LAK on r2SCAN geometries gives a Zn atom (neighbours O at 1.96, 2.10, 2.17 and 2.19 Å; H at 1.65 Å; nearest metal Ga at 2.84 Å; 1.65 Å from the defect) at interstitial H (charge -1; as H on metal; nearest metals Zn at 1.6 Å, In at 1.9 Å, Zn at 2.9 Å, In at 3.1 Å and Ga at 3.2 Å) in a-InGaZnO₄ model prepared by cooling at 270 K/ps (remark: such values missed their lab check; a learned potential made the glass; usually not the lowest form at this charge) a ⁶⁷Zn quadrupole coupling constant (C_Q) of -26.3 MHz and an electric field gradient asymmetry parameter of 0.89.
HSE06 on r2SCAN geometries gives a Zn atom (bonded to 4 O at 2.01 to 2.05 Å) in amorphous InGaZnO_x (In/Ga/Zn molar ratio 1/3/6) (defect-free, quenched sample 2) (remark: such values missed their lab check; a learned potential made the glass; the sign means little, as η is near 1) a ⁶⁷Zn quadrupole coupling constant (C_Q) of -15.6 MHz.
HSE06 on r2SCAN geometries gives a Zn atom (bonded to 5 O at 1.95 to 2.31 Å) in amorphous In-Ga-Zn oxide (In:Ga:Zn = 2:1:2) (defect-free, quenched sample 2) (remark: such values missed their lab check; a learned potential made the glass) a ⁶⁷Zn quadrupole coupling constant (C_Q) of -20.6 MHz.
DFT-r2SCAN predicts that a Zn atom (bonded to 4 O; 3.04 Å from the defect) at interstitial H (charge -1; as a hydroxyl; nearest metals Zn at 2.0 Å, In at 2.4 Å, In at 2.7 Å, In at 2.7 Å and In at 3.0 Å) in amorphous In-Zn oxide (In:Zn = 1:1) (remark: such values missed their lab check; a learned potential made the glass; metals trap two of the electrons, and in HSE06 such forms are almost never as stable as charge +1) has a ⁶⁷Zn quadrupole coupling constant (C_Q) of 35.3 MHz and an electric field gradient asymmetry parameter of 0.75.
HSE06 on r2SCAN geometries predicts that a Zn atom (bonded to 4 O; 3.87 Å from the defect) at an O vacancy holding one H (charge +1; as H on metal; the missing O was bonded to 1 In and 2 Ga; nearest metals Ga at 1.9 Å, Ga at 1.9 Å, In at 2.7 Å, Zn at 3.4 Å and In at 3.5 Å) in amorphous InGaZnO_x (In/Ga/Zn molar ratio 1/3/2) (remark: such values missed their lab check; a learned potential made the glass) has a ⁶⁷Zn quadrupole coupling constant (C_Q) of -29.3 MHz.
DFT-r2SCAN predicts that a Zn atom (bonded to 4 O; 3.47 Å from the defect) at an O vacancy holding one H (charge -1; as H on metal; the missing O was bonded to 1 In and 3 Zn; nearest metals Ga at 1.5 Å, In at 1.8 Å, Zn at 2.5 Å, Zn at 2.6 Å and Zn at 3.3 Å) in amorphous InGaZnO_x (In/Ga/Zn molar ratio 1/1/4) (remark: such values missed their lab check; a learned potential made the glass; metals trap two of the electrons, and in HSE06 such forms are almost never as stable as charge +1; the sign means little, as η is near 1) has a ⁶⁷Zn quadrupole coupling constant (C_Q) of 17.1 MHz and an electric field gradient asymmetry parameter of 0.92.
HSE06 on r2SCAN geometries gives a Zn atom (bonded to 4 O; 2.48 Å from the defect) at interstitial H (charge -1; as a hydroxyl; nearest metals Zn at 2.3 Å, Zn at 2.5 Å, In at 2.6 Å, In at 2.6 Å and In at 2.9 Å) in amorphous InGaZnO_x (In/Ga/Zn molar ratio 3/1/2) (remark: such values missed their lab check; a learned potential made the glass; it may ionize in a larger cell; metals trap two of the electrons, and in HSE06 such forms are almost never as stable as charge +1) a ⁶⁷Zn quadrupole coupling constant (C_Q) of -19.3 MHz.
HSE06 on r2SCAN geometries gives a Zn atom (bonded to 4 O at 1.95 to 2.05 Å) in amorphous InGaZnO_x (In/Ga/Zn molar ratio 2/2/1) (defect-free, quenched sample 8) (remark: such values missed their lab check; a learned potential made the glass) a ⁶⁷Zn quadrupole coupling constant (C_Q) of -12.5 MHz.
DFT-r2SCAN gives a Zn atom (bonded to 4 O; 3.13 Å from the defect) at interstitial H (charge +1; as a hydroxyl; nearest metals Zn at 2.2 Å, Zn at 2.4 Å, Zn at 2.5 Å, Ga at 2.5 Å and In at 2.7 Å) in amorphous InGaZnO_x (In/Ga/Zn molar ratio 1/1/2) (remark: such values missed their lab check; a learned potential made the glass) a ⁶⁷Zn quadrupole coupling constant (C_Q) of 19.6 MHz and an electric field gradient asymmetry parameter of 0.19.
DFT-r2SCAN gives a Zn atom (bonded to 4 O; to 5 O without the defect; 2.19 Å from the defect) at an O vacancy holding one H (charge +1; as H on metal; the missing O was bonded to 3 In and 1 Zn; nearest metals In at 2.0 Å, In at 2.2 Å, Zn at 2.2 Å, In at 2.7 Å and In at 3.5 Å) in amorphous InGaZnO_x (In/Ga/Zn molar ratio 5/1/3) (remark: such values missed their lab check; a learned potential made the glass) a ⁶⁷Zn quadrupole coupling constant (C_Q) of 27.2 MHz and an electric field gradient asymmetry parameter of 0.68.
LAK on r2SCAN geometries gives a Zn atom (with a share of the trapped electrons; neighbours O at 1.93, 1.94 and 2.15 Å; nearest metal In at 2.64 Å; 1.76 Å from the defect) at an O vacancy holding one H (charge -1; as H on metal; the missing O was bonded to 2 In, 1 Ga and 1 Zn; nearest metals Zn at 1.8 Å, In at 1.8 Å, Zn at 2.5 Å, In at 2.7 Å and In at 3.5 Å) in amorphous InGaZnO_x (In/Ga/Zn molar ratio 4/1/1) (remark: such values missed their lab check; a learned potential made the glass; it may ionize in a larger cell; metals trap two of the electrons, and in HSE06 such forms are almost never as stable as charge +1) a ⁶⁷Zn quadrupole coupling constant (C_Q) of 24.5 MHz and an electric field gradient asymmetry parameter of 0.33.
DFT-r2SCAN gives a Zn atom (bonded to 4 O at 1.96 to 2.01 Å) in amorphous In-Zn oxide (In:Zn = 1:5) (defect-free, quenched sample 2) (remark: such values missed their lab check; a learned potential made the glass; the sign means little, as η is near 1) a ⁶⁷Zn quadrupole coupling constant (C_Q) of 14.9 MHz and an electric field gradient asymmetry parameter of 0.95.
DFT-r2SCAN gives a Zn atom (bonded to 4 O at 1.94 to 2.02 Å) in amorphous InGaZnO_x (In/Ga/Zn molar ratio 2/1/1) (defect-free, quenched sample 6) (remark: such values missed their lab check; a learned potential made the glass) a ⁶⁷Zn quadrupole coupling constant (C_Q) of -15.3 MHz and an electric field gradient asymmetry parameter of 0.22.
DFT-r2SCAN gives a Zn atom (bonded to 4 O and 1 H; to 5 O without the defect; 1.99 Å from the defect) at an O vacancy holding one H (charge -1; as H on metal; the missing O was bonded to 2 In and 1 Zn; nearest metals In at 2.0 Å, Zn at 2.3 Å, In at 2.5 Å, Ga at 2.8 Å and Ga at 3.4 Å) in amorphous In-Ga-Zn oxide (In:Ga:Zn = 3:2:1) (remark: such values missed their lab check; a learned potential made the glass; it may ionize in a larger cell; metals trap two of the electrons, and in HSE06 such forms are almost never as stable as charge +1) a ⁶⁷Zn quadrupole coupling constant (C_Q) of 22.1 MHz and an electric field gradient asymmetry parameter of 0.78.